Within PBE, Sc₂AlBN₄ (space group Cm) (at the lattice parameters of Ga₂AlBN₄) is found to have an average nearest-neighbor distance of 1.757 Å and an average Sc-site bond length (4 nearest neighbors) of 2.045 Å.